Simulation summary

| crystal | space group | case | functional | formation enthalpy [eV atom⁻¹] |
|---|---|---|---|---|
| BiTa3Nb15Sb10HTe31 | Cm | NSP calculation | r2SCAN+rVV10 | -0.43 |
| anti-CdI2-type Ti2O | P-3m1 | - | PBEsol | -1.91 |
| Sr4Zr3Ti3O16 | I-4m2 | - | r2SCAN | -3.50 |
| Li2Pd5AlI4 | I4/mmm | - | r2SCAN+rVV10 | -0.72 |